Computed values

Compound, System, Method, Remark, Result
"Si(111), with one F on each top Si atom", "etch step (*Si)3SiF + FNO(g) → (*Si)2SiF2 + *Si(NO) (FNO breaking the Si-Si back bond), 1.15 nm² cell", HSE06-D3(BJ)//r²SCAN+rVV10, r2SCAN+rVV10 missed its lab check on barriers; a lower path may exist; a structure isn't fully relaxed; other bonds change too; the path was followed in a higher electronic state, reverse activation energy 2.55 eV
hydroxylated α-quartz SiO2(0001) (9.7 geminal silanols/nm²), "etch step (*O)SiF3 + PF5(g) → *OPF4 + SiF4(g) (PF5 breaking the last Si-O back bond; once the site has reacted with 1 HF), simulation cell of 1.44 nm²", rev-vdW-DF2//r²SCAN+rVV10, r2SCAN+rVV10 missed its lab check on barriers; other bonds change too; the saddle covers only part of the step, reverse activation energy relative to the adsorbed products 1.05 eV
(0001) surface of β-Si3N4 terminated by NH2 (6.0 nm⁻²) and NH (6.0 nm⁻²), "etch step (*N)2(*NH)Ge(NH2) + HF(g) → (*N)2(*NH)GeF + NH3(g) (HF replacing NH2; Ge in place of the reacting Si atom), simulation cell of 1.50 nm²", HSE06-D3(BJ)//r²SCAN+rVV10 with a CCSD(T) cluster correction, r2SCAN+rVV10 missed its lab check on barriers; a higher saddle may lie on the way; the saddle covers only a later part of the step; the saddle covers only part of the step, reverse activation energy relative to the adsorbed products 1.29 eV
SiO2/Si0.75Ge0.25(001) interface with the Si0.75Ge0.25 strained to Si, "Si dangling bond (backed by two Si and one Ge, a model of the Pb1 centre) near the interface, 1.0 Å into the Si0.75Ge0.25 from interface 1, total charge +1, reaction: Si-H + H on an anion → bare Si + H2", HISS, one path at one site in one model; the H2 is bound to the site; the same calculation in HSE06 missed its lab check, reverse activation energy 0.16 eV